Calculated properties

compound, symmetry, method, energy relative to the composition-weighted average of CdSe and CdO in their F-43m forms [meV/atom]
Cd4SeO3, P-43m, LAK, 86.90